Simulation summary

compound; space group; functional; elastic constant C44 [GPa]; elastic constant C55 [GPa]; elastic constant C66 [GPa]
Mn6GeSi; Amm2; DFT (r2SCAN); 86.0; 54.9; 57.7